compound; space group; system; method; remark; ΔE_sub [eV]
BiSbSeTe2; No. 160; Zn_Sb, substituted fraction x = 1/7; r2SCAN+rVV10; doubtful: it includes the strain energy of another functional's geometry; 0.23
wurtzite GaP; P63mc; In substituting for Ga, 1 in 18; PET-MAD-S 1.6 (machine-learned potential); -; 0.48
Pb3S2Se; No. 139; As_S, substituted fraction x = 1/10; r²SCAN; -; 1.84
Ga2AlAsSb2; Imm2; Si substituting for Al, 1 in 5; GGA-PBEsol; -; 1.47
L12 ScPt3; Pm-3m; Zr substituting for Sc, 1 in 8; PET-OMat-S (machine-learned potential); -; -0.18
PbSnSSe; No. 156; P_Se, substituted fraction x = 1/9; rev-vdW-DF2; -; 1.20
GeSb2Te4; R-3m; Li substituting for Ge, 1 in 4; rev-vdW-DF2; doubtful: it includes the strain energy of another functional's geometry; -1.08
NbMoB4; No. 191; W_Nb, substituted fraction x = 1/4; PET-OMAD-S (machine-learned potential); -; 1.80
CdZnO2; R3m; F substituting for O (next to 3 Cd and 1 Zn), 1 in 14; GGA-PBE; -; -1.13
rhombohedral Sb2Te3; R-3m; Bi substituting for Te (3-fold site), 1 in 21; LDA; doubtful: it includes the strain energy of another functional's geometry; 0.34
ordered In0.75Ga0.25P; No. 38; As_P (next to 2 Ga and 2 In), 1-in-16 doping, with +2.25% equibiaxial strain parallel to (001); r2SCAN+rVV10; doubtful: it includes the strain energy of another functional's geometry; -0.09
HfSnS4; No. 164; vanadium-for-Sn substitution, substituted fraction x = 1/4; r2SCAN+D3(BJ); -; -0.57